Computed values

(10-14) facet of MgCl2, reaction Mg* + 2 Cl* + THF(g) → Mg vacancy + MgCl2(THF)(g) at a top Mg atom (originally bonded to 5 Cl), surface unit cell of 1.56 nm²
functional: RPBE//r2SCAN+rVV10
remark: not checked against measurements
overall reaction energy, normalized per atom removed: 1.03 eV

cyclo[C(CHCH3)CHCHCHCHCH]* → cyclo[C(CHCH2)CHCHCHCHCH]* + H* on Ru(10-11)
functional: harmonic transition-state theory on r2SCAN+rVV10//rev-vdW-DF2
remark: the same calculation in rev-vdW-DF2 missed its lab check on barriers
log10 of the rate constant of the forward reaction in s⁻¹ at 200 °C: 10.7
log10 of the rate constant of the forward reaction in s⁻¹ at 300 °C: 11.1
log10 of the rate constant of the forward reaction in s⁻¹ at 400 °C: 11.3
log10 of the backward rate constant in site⁻¹ s⁻¹ at 300 °C and unit coverages: 4.6

wurtzite ZnO, substitutional Ta on the Zn site (Ta_{Zn}), +3 charge state, 1 × 10²⁰ defects per cm³, excluding phonon scattering by free carriers
functional: PBEsol (partly with r2SCAN force constants) + T-matrix and Boltzmann transport
remark: the same calculation in r2SCAN missed its lab check on dopants that give free carriers; the longest shear waves are probably too slow
average defect scattering rate of 0.5 THz phonons from mass contrast alone: 0.043 ns⁻¹
average defect scattering rate of 1 THz phonons from mass contrast alone: 0.86 ns⁻¹

amorphous InGaZnO4 of low density (5.53 g/cm³), O atom (bonded to 1 In, 1 Ga and 1 Zn; 3.07 Å from the defect) at interstitial H (charge -1; as H on metal; nearest metals Zn at 1.7 Å, Ga at 1.8 Å, Zn at 2.2 Å, Ga at 2.9 Å and Ga at 3.1 Å)
functional: HSE06 on r2SCAN geometries
remark: such values missed their lab check; a learned potential made the glass; usually not the lowest form at this charge
C_Q(¹⁷O): 4.39 MHz

gas-phase reaction PH2(NEt2) → PH + HNEt2
functional: PBE0-D3(BJ)
remark: not checked against measurements
reaction enthalpy change, ΔH_rxn (298 K): 200.5 kJ mol⁻¹
reaction entropy at 298 K and 1 bar: 152 J/(mol K)

amorphous SiO2 with 4.1 OH per nm², band of the antisymmetric Si-O stretch of O bonded to two Si (the lower in wavenumber of 2 such; one mode per cell) at the reacting site after the step O-H* + O-SiH3* → (O)2SiH2* + H2 (earlier: SiH3(NiPr2) binds at O-H and loses NiPr2 as HNiPr2), 1.5 nm² cell
functional: r2SCAN+rVV10
remark: not checked against measurements; one small patch, and a learned potential made the glass; the product may have lower forms
integrated IR absorption intensity per cell, polarised along the surface normal: 11 km/mol

adsorbed TiCl2 + adsorbed H → adsorbed TiCl + adsorbed HCl on Al-terminated Al3Ti(110)
functional: r2SCAN+rVV10//rev-vdW-DF2
remark: the same calculation in rev-vdW-DF2 missed its lab check
energy barrier measured from the isolated adsorbed reactants: 2.01 eV

gaseous InMe(NMe3), name: methyl(trimethylamine)indium
functional: ωB97M-V without VV10//ωB97X-D3(BJ)
remark: not checked against measurements
static isotropic electronic polarizability α_iso: 17.7 Å³

initially bare Si(100), with buckled dimers (p(2×2)), after adsorbing 16.9 F per nm², reaction F(g) → F(surface), 1.18 nm² cell
functional: rev-vdW-DF2//r2SCAN+rVV10
remark: r2SCAN+rVV10 missed its lab check on metals; a rebuilt layer, which a real surface needn't reach
mean energy change of the reaction on going from zero to this coverage: -5.42 eV

NiBe [Pm-3m], r2SCAN structure
functional: HSE06
remark: the lattice has imaginary phonons at 295 K in one or more functionals
ρ₀λ product (constant mean free path approximation): 9.00 ×10⁻¹⁶ Ω m²

wurtzite AlN [P63mc], Li on Al's site, neutral, 2 unpaired electrons, 1e20 defects/cm³
functional: r2SCAN + T-matrix and Boltzmann transport
remark: this method missed its lab check; leaves out scattering by the defect's spin or reorientation; the change in the bonds probably reaches beyond the atoms calculated; rough, as its electronic state depends on the k-points
average phonon-defect scattering rate at 2 THz due to force-constant changes only: 1.5 ns⁻¹
average phonon-defect scattering rate at 3 THz due to force-constant changes only: 8.7 ns⁻¹
average phonon-defect scattering rate at 4 THz due to force-constant changes only: 83 ns⁻¹
average phonon-defect scattering rate at 6 THz due to force-constant changes only: 190 ns⁻¹
average phonon-defect scattering rate at 8 THz due to force-constant changes only: 170 ns⁻¹
average phonon-defect scattering rate at 12 THz due to force-constant changes only: 140 ns⁻¹

baddeleyite-type HfO2, substitutional Ta on the Hf site (Ta_{Hf}), charge -1, spin 1, about C1 symmetry, nucleus: Hf with 7 O at 2.06 to 2.25 Å, 3.39 Å from the atom with the most spin
functional: PBEsol on HSE06 geometries
remark: hardly checked against measurements for such a metal; the isotropic part lacks core polarization
isotropic component of the ¹⁷⁷Hf hyperfine tensor: 7.42 MHz
¹⁷⁷Hf dipolar HFC A_dip (A∥ = A_iso + 2A_dip): -0.23 MHz

polar orthorhombic (Pca21) Hf0.5Zr0.5O2 with Nd on 12.5% of the cation sites and compensating vacancies on 3.12% of the O sites, σ = 0, single SQS configuration, Hf14Zr14Nd4O62
functional: r2SCAN+rVV10
remark: not checked against measurements
ε∞ (mean): 4.78

amorphous Ga-Zn-O with Ga:Zn = 5:1, O atom (bonded to 3 Ga; 3.53 Å from the defect) at interstitial H (charge +1; as a hydroxyl; nearest metals Ga at 2.3 Å, Ga at 2.4 Å, Ga at 2.5 Å, Ga at 2.5 Å and Ga at 3.1 Å)
functional: HSE06 on r2SCAN geometries
remark: such values missed their lab check; a learned potential made the glass
C_Q(¹⁷O): -5.03 MHz

interstitial O in amorphous In-Ga-Zn oxide (In:Ga:Zn = 2:1:2), at a site where it rests at charge 0 as a peroxide ion, with O bonded to Zn at 1.99 Å, Zn at 2.05 Å, and O bonded to Ga at 2.10 Å, In at 2.24 Å, Zn at 2.25 Å, Fermi level at the conduction band minimum, against ½O2
functional: r2SCAN
remark: a learned potential made the glass; not checked against measurements, and a related check on crystals missed; one site in one model
formation energy in charge state 0: 0.64 eV
formation energy in charge state -2: -0.49 eV

amorphous In-Zn-O with In:Zn = 1:3, In atom (with a share of the trapped electrons; neighbours O at 2.13, 2.24 and 2.26 Å; nearest metal Zn at 2.66 Å; 2.48 Å from the defect) at interstitial H (charge -1; as a hydroxyl; nearest metals Zn at 2.4 Å, Zn at 2.4 Å, In at 2.5 Å, In at 2.6 Å and Zn at 3.4 Å)
functional: LAK on r2SCAN geometries
remark: such values missed their lab check, which had only other elements; a learned potential made the glass; it may ionize in a larger cell; metals trap two of the electrons, and in HSE06 such forms are almost never as stable as charge +1
C_Q(¹¹⁵In): -269 MHz
EFG asymmetry parameter η: 0.61

bare Mo(110), Cl atom (in BCl2; bonded to B, and to 2 Mo of the surface) of the adsorbed product of the step BCl3 → BCl2* + Cl*, coverage 0.89 per nm²
functional: RPBE ΔSCF on r2SCAN+rVV10 geometries
remark: its lab check passed, but had no case like this; the product may have lower forms
Cl 2p3/2 XPS peak position on a Fermi-referenced binding-energy scale calibrated with one measured line: 199.91 eV

CF2 adsorbed on the clean C54 TiSi2(001) surface, non-dissociative adsorption, θ = 0.64 nm⁻²
functional: r2SCAN+rVV10
remark: a lower site may have been missed; the thin slab distorts; the surface is metastable, as it has a lower form; at best metastable, as a reacted form is lower in r2SCAN+rVV10
closest bonding distance of adsorbate C to surface Ti: 2.72 angstrom
closest bonding distance of adsorbate F to surface Ti: 2.37 angstrom
closest bonding distance of adsorbate C to surface Si: 1.92 angstrom
largest C-F bond length change upon adsorption: 0.159 angstrom

NH2* on Ni(111), 0.85 nm² surface supercell
functional: optB88-vdW//rev-vdW-DF2
remark: not checked against measurements; lies above a mixture of thinner and denser layers in rev-vdW-DF2
E_f per adsorbate at 10.6 nm⁻² (average, referenced to NH3(g) and H2(g)): -0.04 eV

gaseous ZrCl(NH2), name: amidochlorozirconium
functional: ωB97M-V//ωB97X-D3(BJ)
remark: not checked against measurements; a ground state's spin is unsure
VIE: 6.68 eV
adiabatic ionisation energy: 6.50 eV
electron affinity (vertical): 0.88 eV
EA_adiab: 1.03 eV

the aqueous equilibrium [In(H2O)6]³⁺ + HO2⁻ ⇌ [In(HO2)(H2O)5]²⁺ + H2O, ligand, in any protonation state: peroxide
functional: PBE0-D3(BJ)/SMD//B3LYP-D4 with 12 explicit outer waters
remark: the same calculation in ωB97M-V/SMD missed its lab check; the method's mean absolute error on like measurements is 2.2 log units
binding constant expressed as log10 K at 25 °C: 7.3

electron ionization of gaseous Co(CO)2(NO)(NH3) with neutral loss of Co(CO)2(NH3) to leave NO⁺ and 2 free electrons
functional: r2SCAN-D4//ωB97X-D3(BJ)
remark: not checked against measurements
0 K thermochemical threshold energy: 12.15 eV

TaSi2 [P6_222, #180], vacancies created by randomly removing Ta atoms, mean over directions with stationary atoms, defect-to-lattice-site ratio 5.8:100, or 17% of the tantalum positions
functional: PBEsol + Kubo-Greenwood
remark: not checked against measurements
residual electrical resistivity: 181 micro-ohm cm
concentration-normalised residual resistivity of the defects: 31 μΩ cm per % of sites

Pd on Cu(100) in pseudomorphic registry
functional: RPBE
remark: the same calculation in r2SCAN+rVV10 missed its lab check on wetting
binding energy per atom of the first monolayer relative to free atoms (positive = bound): 3.18 eV
E_buried − E_overlayer per film atom, for the first monolayer under the top substrate layer: 0.02 eV